Computed values

GGA-PBEsol run on Bi3SbS6, (110) film, ~8 Å thick, indexed on the ordered crystal's axes finished: ionization energy = 5.16 eV
SG4 run on BaTeS3(001) surface (Pnma, orthorhombic), film thickness 22.0 Å finished: ionization energy = 4.74 eV
GGA-PBEsol run on IrKS2(11-20) surface (P-3m1, trigonal), film thickness 14.7 Å finished: ionization energy = 3.41 eV
HISS run on InKGe2O6(001) surface (C2/c, monoclinic), film thickness 8.2 Å finished: ionization energy = 7.35 eV
r²SCAN run on SnIn2SrO6(11-20) surface (R-3, rhombohedral), film thickness 5.5 Å finished: ionization energy = 6.45 eV
HISS run on SnSSe (C2/c, monoclinic), sheet, layer count 3 finished: ionization energy = 7.16 eV
HSE run on Pb4SSe2Te(11-20) surface (R3m, rhombohedral), film thickness 4.3 Å finished: ionization energy = 5.19 eV
mBEEF run on BiAsSe(110) surface (Pnma, orthorhombic), film thickness 8.7 Å finished: ionization energy = 5.04 eV
r²SCAN+rVV10 run on Sn2S3Se (P-1, triclinic), sheet, layer count 2 finished: ionization energy = 6.80 eV
vdW-DF-cx run on Lu2O2Se(11-20) surface (P63/mmc, hexagonal), film thickness 7.4 Å finished: ionization energy = 4.91 eV
GGA-PBEsol run on ZnBeS2, (010) film, film thickness ~7 Å, {110}-oriented with respect to the parent cubic axes, Te in place of the outermost S finished: ionization energy = 5.18 eV
WC run on PdNa2H6(111) surface (Fm-3m, cubic), film thickness 16.7 Å finished: ionization energy = 5.69 eV